* tetragonal Nb4N3: optB88-vdW electronic density of states near the Fermi level (within about 0.2 eV) 0.413 states/eV per atom
* Ag4CdN2 (#166): PET-OMAD-S (machine-learned potential) formation energy per atom 0.89 eV/atom
* K3Lu3Se4S2 (#12): r2SCAN+D3(BJ) formation energy per atom -2.05 eV/atom
* K2ZrClI3Br2 (#8): PBE0 isotropic shear modulus μ (Hill approximation) 3.11 GPa, VRH Young's modulus 7.99 GPa, polycrystalline Poisson's ratio ν (Hill average) 0.285, aggregate compressional wave velocity VP 1.737 km s⁻¹, transverse acoustic velocity vT in polycrystalline form 0.953 km s⁻¹, elastic-constant Debye temperature TD 92.36 K